RPBE gives one adsorbed rhodium atom at a step with a triangular microfacet (B type) on the (0001) surface of hafnium (remark: the same calculation in r2SCAN+rVV10 missed its lab check on barriers; the program warned about an electronic state) a migration barrier along the step bottom, by hopping of 0.115 eV, an activation energy for hopping down over the step edge, starting at the upper edge of 1.572 eV and a downhill exchange barrier at the step, from the upper edge of 0.709 eV. RPBE ΔSCF on r2SCAN+rVV10 geometries predicts that a surface Al atom (bonded to 6 Ru and 2 Al, and to Ru of the adsorbate; 0.1 Å below the adsorbate-free surface's top heavy atom; one of 2 alike) beside intact adsorbed RuCp2 on clean RuAl(110) (at a coverage of 1.00/nm²) (remark: its lab check passed, but had no case like this; partly dissociated, with a bond stretched by over 18%; its calibration, in a metal, may not carry over; at best metastable, as a reacted form is lower) has an Al 2p3/2 core-level binding energy (CLBE, Fermi-level reference, aligned to one measured peak) of 71.81 eV. RPBE predicts that tantalum at the coincidence-lattice interface between Rh(111) and the N-terminated (000-1) face of wurtzite-structure AlN (areal solute density 1/0.75 nm⁻², commensurate 4:3 surface cells, θ = 30°, ε(AlN) = -0.1%, -0.1%) (remark: not checked against measurements; an idealized interface, with no sites tried inside the AlN) has an energy change on moving the solute from a substitutional site in bulk Rh to the most stable segregation site of -0.58 eV. r2SCAN+rVV10 predicts that a C atom (bonded to 3 H and C) of intact adsorbed EtNH2 on bare (100)-oriented silicon surface with asymmetric dimers in a primitive (2×2) pattern (at a coverage of 0.85/nm²) has a bond length d(C-H) of 1.09 Å, a length of the C–C bond of 1.51 Å and a vertical offset Δz from the highest non-H atom of the pre-adsorption surface of 2.9 Å. LC-ωPBE-D3(BJ)/SMD//B3LYP-D4 predicts that Si-N bond breaking by OH⁻(aq) in SiBN modeled as a SiF3-NHBH2 cluster (3 additional explicit water molecules, 1 M etchant, associative mechanism) (remark: this method missed its lab check; the change with temperature is unreliable; ωB97M-V's Si-N barriers are far below those from measured etch rates) has a log₁₀(k_TST/s⁻¹) per bond (80 °C, [etchant] = 1 M) of -1.1. optB88-vdW//rev-vdW-DF2 gives SiCl3N(C(CH3)(NCH(CH3)2))(CH(CH3)2)(a) → SiCl2N(C(CH3)(NCH(CH3)2))(CH(CH3)2)(a) + Cl(a) over NiSi(010) (Ni/Si-terminated, axes b < a < c) (remark: not checked against measurements; a lower, chelated state may have been missed) a reaction energy E_rxn, non-interacting separate adsorbates of -1.33 eV. DFT (PBEsol) predicts that the band of the umbrella of CH3 bonded to Si (3 modes per cell) at the reacting site after the step O-H* + SiMe3(NMe2) → O-SiMe3* + HNMe2 on β-Si3N4(0001) with 6.0 OH and 6.0 NH per nm² (1.5 nm² cell) (remark: not checked against measurements; the product may have lower forms) has an IR intensity per cell with the field normal to the surface of 15 km/mol. r2SCAN meta-GGA predicts that the beryllium-iron pair (Be_Ga–Fe_Ga) in GaN (lowest-energy configuration for each charge state) (remark: not checked against measurements) has a lowest diagonal component of the elastic dipole tensor in its principal axes, for charge state -1 and a Fermi level at the valence band edge (positive if it swells the crystal) of -8.6 eV, a median eigenvalue of P_ij for q = -1 and E_F = E_v (positive = lattice expansion) of -8.4 eV and a maximum eigenvalue of the elastic dipole tensor P_ij for q = -1 and E_F = E_VBM (positive = expansive) of -5.8 eV. ωB97M-V/SMD//B3LYP-D4 with 12 explicit outer waters predicts that aqueous [Ba(HPO4)(H2O)7] (dodecahedral, singlet, ligand bound by 1 phosphoryl O, protonated at phosphoryl O; ligand, in any protonation state: phosphate) has an intrinsic atomic orbital charge summed over the explicit outer waters of -0.05 e. HSE06 hybrid DFT gives chromium substituting for aluminum (Cr_Al) in AlN (charge -1, spin 2, about C3v symmetry, nucleus: Al with 4 N at 1.88 to 1.90 Å, 5.36 Å from the atom with the most spin, mean of 6 alike) (remark: the isotropic part lacks core polarization) an a_iso(²⁷Al) of 0.29 MHz and an axial part b of the aluminum-27 hyperfine interaction (A∥ = A_iso + 2b) of 0.14 MHz. r2SCAN meta-GGA predicts that the nitrogen-vacancy pair (N_i–V_Ca) in CaAl2 (Fd-3m) (remark: not checked against measurements; a host atom left its site as it relaxed) has a ΔE_f relative to the most stable N site (Al-rich limit set by E_f = 0 for a native defect) of 0.68 eV, a ΔE_f relative to the most stable N site (Ca-rich limit set by E_f = 0 for a native defect) of 2.96 eV and a ΔE_f relative to the most stable N site (midpoint chemical potentials) of 1.82 eV. r2SCAN+rVV10 predicts that a C adatom on bare RuO2(110) (remark: not checked against measurements; the adatom is metastable, as it's lower once it enters or rearranges the surface; the slab's magnetism may be an artefact) has an adsorption energy relative to the free atom (negative = bound) of -5.868 eV.